Ta₅Pd₂ in I4/mmm, tetragonal
functional: DFT (PBEsol)
density of states within about 0.2 eV of the Fermi energy: 0.824 states/eV per atom